## rhombohedral CeIrH6 (R-3m, #166)
DFT (r2SCAN) results
hydrogen 1s occupation number per atom: 1.1
centre of gravity of the occupied H 1s states with respect to the top of the valence band: -4.62 eV